DFT results

Formula  System  Method  Remark  Result
2×1-reconstructed silicon (100) surface with each dimer capped by one NH₂ and one H, every NH₂ at the same end along the row  reaction N-H* + BCl3 → N-BCl2* + HCl (first ligand exchange), calculated in a cell of 1.18 square nanometers  rev-vdW-DF2//r2SCAN+rVV10  not checked against measurements  adsorption energy before reaction (negative if bound) -1.48 eV; reaction energy (from the separated reactants to the separated products) -0.63 eV; reaction energy (from the separated reactants to the adsorbed products, before desorption) -1.46 eV; desorption energy of the gaseous product 0.82 eV
Si–C bond scission by water in the low-k SiOCH cluster model Si(OSiH₃)(OH)₂–CH₃ under aqueous conditions  model with 3 extra explicit waters, reacting associatively in pure water  ωB97M-V/SMD//B3LYP-D4  this method missed its lab check; a lower path may exist  gas-phase electronic part of the Gibbs energy barrier at 25 °C 153.8 kJ/mol; continuum solvation part of the Gibbs energy barrier at 25 °C -5.0 kJ/mol; zero-point part of the Gibbs energy barrier at 25 °C 1.0 kJ/mol; thermal enthalpy part of the Gibbs energy barrier at 25 °C -4.4 kJ/mol; entropic (-TΔS) part of the Gibbs energy barrier at 25 °C 53.9 kJ/mol
electron attachment to an isolated Si₂H₅(NiPr₂) molecule with dissociation into neutral NiPr₂ and the Si₂H₅⁻ anion  parent molecule: (diisopropylamino)disilane  B2GP-PLYP-D3(BJ)//ωB97X-D3(BJ)  not checked against measurements  thermochemical threshold energy at 0 K 1.94 eV
a-Si₃N₄ with 4.3 NH₂/nm² and 4.3 NH/nm²  dichlorobis(cyclopentadienyl)hafnium adsorbed on a full inhibitor layer of acetic acid (bound by AcOH + NH2* → C2H3O2* + NH3; 4.3 per nm²), cell footprint 1.16 nm²  transition-state theory on ωB97M-V//r2SCAN+rVV10  not checked against measurements; one patch of a glass that a learned potential made; the slab has a lower form; with estimated vibrations  Arrhenius activation energy of molecular desorption (250 °C) 0.97 eV; log10 of the rate constant of molecular desorption in s⁻¹ (150 °C) 6.1; log10 of the rate constant of molecular desorption in s⁻¹ (250 °C) 8.3; log10 of the rate constant of molecular desorption in s⁻¹ (350 °C) 9.8
gas-phase ion-pair formation e⁻ + La(iPr-fmd) → La⁺ + iPr-fmd⁻ + e⁻  iPr-fmd: N,N'-diisopropylformamidinato  r2SCAN-D4//ωB97X-D3(BJ)  not checked against measurements; a ground state's spin is unsure; an atom's spin-orbit lowering may be too small  thermochemical threshold energy at 0 K 7.59 eV
the reaction Si3H8* → SiH3SiH2* + SiH3* on Co/Si-terminated CoSi(100)  -  harmonic transition-state theory on optB88-vdW//rev-vdW-DF2  the same calculation in rev-vdW-DF2 missed its lab check on barriers; an adsorbate has partly split; it probably has a faster way to split  log10 of the forward rate constant in s⁻¹ (200 °C) 8.8; log10 of the forward rate constant in s⁻¹ (300 °C) 9.5; log10 of the forward rate constant in s⁻¹ (400 °C) 10.0
amorphous 2:2:1 indium-gallium-zinc oxide  O atom (bonded to 1 In and 2 Zn at 1.89 to 2.12 Å), undefected host, quenched structure no. 2  r2SCAN with semicore states  such values missed their lab check; a learned potential made the glass  quadrupole coupling C_Q of ¹⁷O 4.64 MHz
amorphous In-Ga oxide (In:Ga = 3:1)  In atom (with a share of the trapped electrons; neighbours O at 2.10, 2.17, 2.20 and 2.47 Å; nearest metal In at 2.86 Å; 2.66 Å from the defect) at interstitial H (charge -1; as a hydroxyl; nearest metals Ga at 2.4 Å, Ga at 2.5 Å, In at 2.7 Å, Ga at 2.8 Å and In at 3.0 Å)  HSE06 ΔSCF on r2SCAN geometries  not checked against measurements; a learned potential made the glass; it may ionize in a larger cell; metals trap two of the electrons, and in HSE06 such forms are almost never as stable as charge +1; includes a lasting rearrangement of the glass; without the cell's charged background, about 0.2 eV higher per unit of positive charge  core-level In 3d binding-energy shift (relative to its element's mean in the defect-free film) -0.56 eV